Computed values

* interfacial Mo at coincident Rh(111)/w-AlN(000-1) (N-terminated), one solute atom per 0.75 nm², matched at 4:3 surface cells, rotated by 30°, AlN strained by -0.1% and -0.1%: r2SCAN (remark: not checked against measurements; an idealized interface, with no sites tried inside the AlN; includes a transfer of charge that parted faces wouldn't have) free-surface segregation energy from a substitutional site in bulk Rh (negative if bound) (solute on the AlN fracture surface) -0.58 eV